Computed values

CaAgBi (space group P63mc), (10-10) surface, 4.2 Å film by r²SCAN+D4 → surface energy σ 0.81 J m-2
monoclinic SnNi6Sc4Ge3 (space group Pm, no. 6) by MACE-MPA-0 (machine-learned potential) → bulk modulus B_0 123 GPa
hexagonal GaIrFe (space group P-62m, no. 189), (10-10) face, 10.3 Å thick film by optPBE-vdW → calculated band gap E_g 0.00 eV
Al4NP2Sb (space group Pmm2) by DFT-r2SCAN → atomic volume 19.0 A^3/atom